DFT results

- SiH3Cl on 1 ML H-capped Si(111) (one H atop each top Si), coverage 0.87 per nm², intact: r2SCAN+rVV10 surface deformation energy 0.00 eV, ΔE_def of the adsorbate 0.00 eV, E_int between the deformed adsorbate and surface -0.18 eV, adsorption energy contribution from nonlocal vdW correlation -0.14 eV, ΔZPVE upon adsorption 0.01 eV, highest harmonic wavenumber of the adsorbate 2254 cm^-1
- hexafluorobutadiene adsorbed on α-cristobalite SiO2(101) with 4.9 Si-CH3 per nm², coverage 0.61 per nm², intact: r2SCAN+rVV10 (remark: at best metastable, as a reacted form is lower in r2SCAN+rVV10) surface deformation energy 0.01 eV, ΔE_def of the adsorbate 0.00 eV, E_int between the deformed adsorbate and surface -0.34 eV, adsorption energy contribution from nonlocal vdW correlation -0.27 eV
- RuCp2 adsorbed on chlorinated monoclinic HfO2(-111), with 2.3 terminal Cl and 6.9 bridging Cl per nm², coverage 0.76 per nm², intact: r2SCAN+rVV10 surface deformation energy 0.01 eV, ΔE_def of the adsorbate 0.00 eV, E_int between the deformed adsorbate and surface -0.51 eV, adsorption energy contribution from nonlocal vdW correlation -0.36 eV
- bis(1-dimethylamino-2-methyl-2-propoxo)germanium adsorbed on hydroxylated α-Al2O3(0001), with 15.3 bridging OH per nm², coverage 0.73 per nm², intact: r2SCAN+rVV10 surface deformation energy 0.09 eV, ΔE_def of the adsorbate 0.40 eV, E_int between the deformed adsorbate and surface -1.70 eV, adsorption energy contribution from nonlocal vdW correlation -0.83 eV